DFT results

Formula, Space group, System, Method, Result
zirconium vanadium tungsten carbide (ZrVWC2), R3m, -, DFT-PBEsol, ρ_calc 9.685 g/cm3; average nearest-neighbour interatomic distance 2.124 angstrom; lattice constant a 3.094 angstrom
strontium niobium silver oxide (Sr2NbAgO6), Fm-3m, on the lattice of Sr2NbCuO6, DFT-PBE, DOS within ~0.2 eV of EF 0.254 states/eV per atom